Q: What does r2SCAN+rVV10 give for rutile TiO2 with 1 Mg for Ti and 1 O vacancy in 8 formula units (lowest arrangement found, (001) film at 0% biaxial strain, space group Cm, the ideal rutile cell's axes a ≤ b) (remark: not checked against measurements; from finite fields, so perhaps 2-3% low)?
A: The high-frequency dielectric constant along a is 5.33, the ε_∞ along b is 5.33 and the high-frequency relative permittivity parallel to the c axis is 6.08.

Q: What does optB88-vdW//rev-vdW-DF2 give for the surface reaction CH2CO_ads → CH2C_ads + O_ads on single-crystal Ru(0001) (remark: the same calculation in rev-vdW-DF2 missed its lab check)?
A: The E_a from the adsorbed reactant is 1.01 eV and the transition-state energy relative to the gas-phase reactant is -0.99 eV.

Q: What does HSE06-D3(BJ)//r2SCAN+rVV10 give for the reaction H* + H* → H2(g) (recombinative desorption) at two top atoms that surface each other across a trough (Al-H and N-H) on otherwise clean AlN(10-10) surface (surface supercell of 1.23 nm²) (remark: not checked against measurements)?
A: The overall reaction energy, products separated is 1.47 eV, the surface reaction energy excluding product desorption is 1.15 eV and the desorption energy of the gaseous product is 0.31 eV.

Q: What does HSE06-D3(BJ)//r2SCAN+rVV10 give for the etch step (*O)3Si(OH) + HF(g) → (*O)3SiF + H2O(g) (HF replacing OH) on amorphous SiO2 with a free OH density of 1.4 nm⁻² (Si site with initial Si-O bond lengths of 1.62, 1.63, 1.65 and 1.66 Å, cleavage of the 1.62 Å bond, 1.45 nm² surface cell) (remark: r2SCAN+rVV10 missed its lab check on barriers; one patch of a glass that a learned potential made; one site of one small amorphous model; the surface is metastable, as it has a lower form)?
A: The E_act (adsorbed reactants → TS) is 1.05 eV, the saddle-point energy relative to the separated-reactant asymptote is 0.62 eV and the E(TS) − E(adsorbed products) is 1.02 eV.

Q: What does HSE06 on r2SCAN geometries give for an In atom (with a share of the trapped electrons; neighbours O at 2.03, 2.10 and 2.16 Å; nearest metal Zn at 2.67 Å; 1.83 Å from the defect) at an O vacancy (charge 0; the missing O was bonded to 3 In and 1 Zn; nearest metals Zn at 1.7 Å, In at 1.8 Å, In at 2.2 Å, In at 2.6 Å and Zn at 3.5 Å) in amorphous mixed oxide of indium, gallium and zinc in the atomic proportions 2:1:1 (remark: such values missed their lab check, which had only other elements; a learned potential made the glass)?
A: The QCC C_Q for In-115 is -236 MHz and the quadrupolar asymmetry is 0.44.

Q: What does r2SCAN ΔSCF on r2SCAN+rVV10 geometries give for an O atom (in CH3O3S; bonded to S; accepting an H bond from O) of the adsorbed product of the step OH* + MeSO3H → O3SMe* + H2O on hydroxylated monoclinic HfO2(-111), with 2.3 terminal OH and 2.3 bridging OH per nm² (coverage 0.76 per nm²) (remark: not checked against measurements; the product may have lower forms)?
A: The O 1s CLS w.r.t. the S-bound O site of gas-phase MsOH is -1.09 eV, the initial-state part of the O 1s shift (relative to O bonded to S in gaseous MeSO3H) is 0.37 eV and the final-state (screening) part of the O 1s shift (relative to O bonded to S in gaseous MeSO3H) is -1.46 eV.

Task: estimate the r²SCAN result for the 24 Zn atoms in low-density amorphous structure of InGaZnO4 at 4.75 grams per cubic centimetre (pristine structure from quench run 6) (remark: not checked against measurements; a learned potential made the glass).
Answer: initial-state ΔBE(Zn 1s), avg. of the 4 atoms bonded to 3 O vs. avg. of all Zn 0.79 eV and initial-state ΔBE(Zn 1s), avg. of the 18 atoms bonded to 4 O vs. avg. of all Zn -0.18 eV

Task: estimate the r2SCAN+rVV10 result for polar orthorhombic (Pca21) Hf0.5Zr0.5O2 with Ge on 6.25% of the cation sites ((111) film, 0% biaxial strain, one Hf15Zr15Ge2O64 SQS, lowest-barrier unconstrained switching path found, 32 f.u.) (remark: the saddle is unconfirmed).
Answer: volume per cation at the transition state 33.51 Å3 and computed band-gap energy (at the transition state) 4.6 eV

Task: estimate the rev-vdW-DF2//r2SCAN+rVV10 result for the surface obtained by adsorbing 9.3 HF per nm² on the bare (111) face of bixbyite-structured Y2O3 (cell area 1.94 nm²) (remark: a rebuilt layer, which a real surface needn't reach).
Answer: vacuum level offset between the modified and unmodified surfaces (modified minus unmodified), referenced to the bulk-like region of the slab -0.33 eV

Task: estimate the LAK on r2SCAN geometries result for crystalline InGaZnO4 (R3m) at a substitutional Nb doping level of 1.4×10²¹/cm³ (Ga-site fraction 11.1%) (Ga and Zn on separate crystal planes, periodically arranged neutral dopants, cell fixed to the undoped r2SCAN one, site point group m, spin-orbit interaction omitted) (remark: not checked against measurements; another form is close in energy, and other methods may prefer it).
Answer: mean energy of the lowest majority-spin Nb d level in the conduction band (above the valence band edge) 2.66 eV, bottom of the lowest majority-spin Nb d level in the conduction band (above the valence band edge) 2.65 eV, top of the lowest majority-spin Nb d level in the conduction band (above the valence band edge) 2.68 eV, fractional occupation of the lowest-energy majority-spin Nb d level in the CB 100 % and share on Nb of the lowest majority-spin Nb d level in the conduction band 76 %

Q: What does one-shot HSE06 on r2SCAN+rVV10 orbitals and geometries give for a slab model of the antipolar orthorhombic Pbca ZrO2 (011) surface (free-standing, 8 cation layers) (indexed in a 10.1 × 5.3 × 5.1 Å basis, double-sided H2O adsorption, 3 per side per 74 Å² cell) (remark: this method missed its lab check; sensitive to the arrangement of H; the k-mesh can miss a band edge)?
A: The ionization energy from the bulk VBM at the surface with the higher vacuum level is 7.46 eV and the depth of the bulk valence band maximum below the lower of the two surface vacuum levels is 7.44 eV.

Task: estimate the optB88-vdW//rev-vdW-DF2 result for BHOC(CH3)(CHC(CH3)(O)) adsorbed on Ir(111) (remark: the same calculation in rev-vdW-DF2 missed its lab check; some starts fell apart, so it may be short-lived).
Answer: energy of formation from BH3(g), H2O(g), CH4(g) and H2(g) 1.87 eV